NiMnP2O7 (C2) by derived from displacements and Berry phases for the dielectric response (r2SCAN+U) => mean frequency of the polar vibrations 124 cm⁻¹
rhombohedral Ti2MnMgO6 (R3, #146) by derived from displacements and Berry phases for the dielectric response (r2SCAN+U) => mean frequency of the polar vibrations 304 cm⁻¹
orthorhombic VIn2O5 (Pnma, #62) by derived from displacements and Berry phases for the dielectric response (r2SCAN+U) => mean frequency of the polar vibrations 241 cm⁻¹
triclinic Mo3VFeMgO14 (P1, #1) by derived from displacements and Berry phases for the dielectric response (r2SCAN+U) => mean frequency of the polar vibrations 145 cm⁻¹